Simulation summary

At the DFT (r2SCAN) level, an O atom (bonded to 4 In at 2.09 to 2.30 Å) in a-InGaO (In:Ga = 2:1) (defect-free, quenched sample 6) (remark: such values missed their lab check; a learned potential made the glass) shows a ¹⁷O quadrupolar coupling constant C_Q of 3.04 MHz and an asymmetry parameter of the nuclear quadrupole interaction of 0.30.
At the LAK on r²SCAN geometries level, an O atom (bonded to 2 In and 2 Ga; 3.96 Å from the defect) at an O vacancy holding one H (charge -1; as H on metal; the missing O was bonded to 2 In and 1 Ga; nearest metals In at 1.9 Å, In at 2.1 Å, Ga at 2.4 Å, Ga at 3.3 Å and Ga at 3.4 Å) in a-InGaZnO (In:Ga:Zn = 3:2:1) (remark: such values missed their lab check; a learned potential made the glass; it may ionize in a larger cell; metals trap two of the electrons, and in HSE06 such forms are almost never as stable as charge +1) shows a ¹⁷O quadrupolar coupling constant C_Q of 2.14 MHz.
At the DFT (r2SCAN) level, an O atom (bonded to 3 In; to 3 In and 1 Zn without the defect; 2.75 Å from the defect) at an O vacancy holding one H (charge -1; as H on metal; the missing O was bonded to 3 In; nearest metals In at 1.7 Å, In at 2.3 Å, In at 2.5 Å, In at 3.0 Å and In at 3.0 Å) in a-InZnO (In:Zn = 2:1) (remark: such values missed their lab check; a learned potential made the glass; the structure isn't a minimum in HSE06; it may ionize in a larger cell; metals trap two of the electrons, and in HSE06 such forms are almost never as stable as charge +1) shows a ¹⁷O quadrupolar coupling constant C_Q of 4.08 MHz and an asymmetry parameter of the nuclear quadrupole interaction of 0.69.
According to HSE06 on r²SCAN geometries, an O atom (bonded to 3 Ga at 1.88 to 1.89 Å) (the higher in coupling of 2 such) in a-GaZnO (Ga:Zn = 5:1) (defect-free, quenched sample 6) (remark: such values missed their lab check; a learned potential made the glass) has a ¹⁷O quadrupolar coupling constant C_Q of 6.01 MHz.
At the DFT (r2SCAN) level, an O atom (bonded to 1 In and 2 Ga at 1.82 to 2.05 Å) in a-InGaO (In:Ga = 1:5) (defect-free, quenched sample 5) (remark: such values missed their lab check; a learned potential made the glass; the sign means little, as η is near 1) shows a ¹⁷O quadrupolar coupling constant C_Q of 4.79 MHz and an asymmetry parameter of the nuclear quadrupole interaction of 1.
According to LAK on r²SCAN geometries, an O atom (bonded to 1 In and 2 Ga; 3.22 Å from the defect) at an O vacancy (charge +2; the missing O was bonded to 1 In and 2 Ga; nearest metals In at 2.1 Å, Ga at 2.2 Å, Ga at 2.4 Å, Ga at 3.0 Å and Ga at 3.7 Å) in amorphous In-Ga oxide (In:Ga = 1:2) (remark: such values missed their lab check; a learned potential made the glass; includes a lasting rearrangement of the glass) has a ¹⁷O quadrupolar coupling constant C_Q of 4.25 MHz.
According to LAK on r²SCAN geometries, an O atom (bonded to 4 In; 3.00 Å from the defect) at an O vacancy (charge 0; the missing O was bonded to 2 In and 1 Zn; nearest metals In at 1.2 Å, In at 2.1 Å, Zn at 2.2 Å, Zn at 3.1 Å and In at 3.4 Å) in a-InZnO (In:Zn = 5:1) (remark: such values missed their lab check; a learned potential made the glass) has a ¹⁷O quadrupolar coupling constant C_Q of 1.88 MHz.
At the HSE06 on r²SCAN geometries level, an O atom (bonded to 1 In and 3 Zn; 2.82 Å from the defect) at an O vacancy holding one H (charge +1; as H on metal; the missing O was bonded to 2 In and 1 Zn; nearest metals Zn at 1.8 Å, In at 2.0 Å, In at 2.3 Å, In at 3.2 Å and Zn at 3.5 Å) in amorphous In-Zn oxide (In:Zn = 1:2) (remark: such values missed their lab check; a learned potential made the glass) shows a ¹⁷O quadrupolar coupling constant C_Q of -1.22 MHz.